## Si3Ge (space group P-4m2) in which Bi replaces 1.04% of the Si atoms (3.8×10²⁰ cm⁻³), ordered alloy, periodic array of neutral dopants, site beside 2 Si and 2 Ge, at the undoped r2SCAN lattice, site symmetry mm2, no spin-orbit coupling
HSE06 on r2SCAN geometries results
remark: not checked against measurements; another form is close in energy, and other methods may prefer it
penetration of the Fermi level into the rigid conduction band of the undoped host filled with as many electrons: 0.297 eV
Fermi-level DOS of the undoped crystal in the rigid-band approximation (RBA) at the same electron density n: 3e+21 per eV per cm³

## P63mc ZnO containing 1.2×10²¹ cm⁻³ of Bi_Zn substitutional defects (2.78% of Zn sites), periodic array of neutral dopants, at the undoped r2SCAN lattice, no spin-orbit coupling
HSE06 on r2SCAN geometries results
remark: not checked against measurements
Fermi energy measured from the bottom of the conduction band in the dopant-free host with as many added electrons and a uniform neutralizing background: 1.214 eV

## wurtzite CdS (P63mc) with Al on 1.39% of the Cd sites (2.8×10²⁰ cm⁻³), periodic array of neutral dopants, at the undoped r2SCAN+rVV10 lattice, no spin-orbit coupling
TASK on r2SCAN geometries results
remark: not checked against measurements
Fermi energy measured from the bottom of the conduction band in the dopant-free host with as many added electrons and a uniform neutralizing background: 0.574 eV

## CdTe:Br (F-43m, N_Br = 9.0×10²⁰ cm⁻³, 6.25% of Te sites), periodic array of neutral dopants, at the undoped r2SCAN+rVV10 lattice, no spin-orbit coupling
HSE06 on r2SCAN geometries results
remark: not checked against measurements
penetration of the Fermi level into the rigid conduction band of the undoped host filled with as many electrons: 1.191 eV
Fermi-level DOS of the undoped crystal in the rigid-band approximation (RBA) at the same electron density n: 4.8e+21 per eV per cm³

## Se-substituted AlAs (F-43m, As-site dopant fraction 6.25%, dopant concentration 1.4×10²¹ cm⁻³), periodic array of neutral dopants, at the undoped r2SCAN lattice, no spin-orbit coupling
TASK on r2SCAN geometries results
remark: not checked against measurements
penetration of the Fermi level into the conduction band: 0.525 eV

## crystalline InGaZnO4 (R3m) containing 7.7×10²⁰ cm⁻³ of substitutional Sc on 6.25% of the Zn positions, crystal with Ga and Zn in separate layers, periodic array of neutral dopants, at the undoped r2SCAN lattice, no spin-orbit coupling
LAK on r2SCAN geometries results
remark: not checked against measurements
Fermi energy measured from the bottom of the conduction band in the dopant-free host with as many added electrons and a uniform neutralizing background: 0.973 eV

## GaP:Se (F-43m, N_Se = 7.7×10²⁰ cm⁻³, 3.12% of P sites), periodic array of neutral dopants, at the undoped r2SCAN lattice, no spin-orbit coupling
r²SCAN results
remark: not checked against measurements; the sampled k-points may miss some valleys
penetration of the Fermi level into the conduction band: 0.224 eV

## BP:Sn (F-43m, N_Sn = 6.7×10²⁰ cm⁻³, 1.56% of B sites), periodic array of neutral dopants, at the undoped r2SCAN lattice, no spin-orbit coupling
TASK on r2SCAN geometries results
remark: not checked against measurements
penetration of the Fermi level into the rigid conduction band of the undoped host filled with as many electrons: 0.199 eV
Fermi-level DOS of the undoped crystal in the rigid-band approximation (RBA) at the same electron density n: 4.9e+21 per eV per cm³